Formula; Space group; Method; Result
SrSnTe2; R-3m; r2SCAN+rVV10; "electron density-of-states effective mass 0.35 m0; effective density of states in the conduction band at room temperature 5.2e+18 per cm³; energy offset of the second conduction band from the first 0.34 eV; hole effective mass m_h* 0.42 m0; hole DOS effective mass 0.37 m0; valence band effective density of states N_v at room temperature 5.7e+18 per cm³"
Th5GeSe4; Immm; r2SCAN+rVV10; "reflectance dip wavelength 450 nm; dip reflectance 27 %"
NaBiMoO4(SO4); I-4; r2SCAN shifted to the HSE06 gap; "optical absorption edge at 1 μm⁻¹ (direct transitions only) 4.78 eV; computed E_onset − E_g 0.24 eV; optical absorption edge at 10 μm⁻¹ (direct transitions only) 4.94 eV; direct optical absorption coefficient α at λ = 589 nm 0.00 per μm; photovoltaic efficiency limit of a 0.5 μm film from direct optical transitions 0.0 %"
Rb3MnS3; P2_1/c; r2SCAN+rVV10; "d_NN(Mn–S) 2.25 Å; d_NN(Rb–S) 3.27 Å"
CsAu2PSe4; I222; r2SCAN+rVV10; energy spacing of the two uppermost valence bands 0.30 eV
La2PdCuAs2O2; P-4m2; DFT-r2SCAN; D(E_F) 0.36 per eV per atom
Ba3Sr3In2Ga; P-62m; DFT-r2SCAN; magnetization M 0.22 Bohr magnetons per atom
zirconium(IV) oxide (ZrO2); Pnma; DFT-r2SCAN; "elastic tensor component C44 105 GPa; elastic tensor component C55 37.7 GPa; elastic tensor component C66 77.0 GPa"